{"compound": "ordered Hf0.4Zr0.6N", "space_group": "C2/m", "method": "DFT (PBEsol)", "DOS within ~0.2 eV of EF [states/eV per atom]": 0.324}
{"compound": "monoclinic CoGe", "system": "(100) slab, 11.4 Å slab", "method": "DFT (PBE)", "DOS within ~0.2 eV of EF [states/eV per atom]": 0.716}
{"compound": "CuTh2", "system": "(101)-oriented film, ca. 9 Å thick, outermost copper exchanged for gold", "method": "DFT (PBEsol)", "DOS within ~0.2 eV of EF [states/eV per atom]": 1.305}
{"compound": "α-Zr", "space_group": "P63/mmc", "system": "(0001) surface, 12.8 Å film", "method": "optB88-vdW", "DOS within ~0.2 eV of EF [states/eV per atom]": 1.252}
{"compound": "Cu2TiMg", "space_group": "P4/mmm", "method": "AM05", "DOS within ~0.2 eV of EF [states/eV per atom]": 0.763, "spin polarization near the Fermi level [%]": 13.43, "highest spin magnetic moment among all atomic sites [Bohr magnetons]": 0.288}
{"compound": "Al4Sr", "space_group": "I4/mmm", "system": "(100) slab, 8.8 Å slab", "method": "DFT (PBE)", "DOS within ~0.2 eV of EF [states/eV per atom]": 0.429}
{"compound": "TiN", "space_group": "P-6m2", "method": "DFT (PBEsol)", "DOS within ~0.2 eV of EF [states/eV per atom]": 0.685, "mean Fermi velocity ⟨vF⟩ [10⁵ m/s]": 2.759, "spin polarization near the Fermi level [%]": 28.11, "highest spin magnetic moment among all atomic sites [Bohr magnetons]": 0.251}
{"compound": "Sn2NiAg", "space_group": "P-3m1", "system": "(10-10) slab, 3.6 Å slab", "method": "WC", "remark": "doubtful: the k-mesh, or the interpolation on it, may be too coarse", "DOS within ~0.2 eV of EF [states/eV per atom]": 0.669}
{"compound": "MoLiC2", "space_group": "R-3m", "system": "(11-20) slab, 6.1 Å slab", "method": "DFT (PBEsol)", "DOS within ~0.2 eV of EF [states/eV per atom]": 0.294}
{"compound": "NiCoFe", "space_group": "P2/m", "method": "DFT (PBE)", "DOS within ~0.2 eV of EF [states/eV per atom]": 0.841, "spin polarization near the Fermi level [%]": -63.75, "highest spin magnetic moment among all atomic sites [Bohr magnetons]": 2.726}
{"compound": "Li2MnCoAs2", "space_group": "P-4m2", "system": "(001) surface, 12.5 Å film", "method": "DFT (PBE)", "remark": "doubtful", "DOS within ~0.2 eV of EF [states/eV per atom]": 0.546, "spin polarization near the Fermi level [%]": -19.15, "highest spin magnetic moment among all atomic sites [Bohr magnetons]": 2.272}
{"compound": "NiFeMn", "space_group": "P3m1", "system": "(11-20) slab, 3.6 Å slab", "method": "DFT (PBEsol)", "remark": "doubtful", "DOS within ~0.2 eV of EF [states/eV per atom]": 1.831}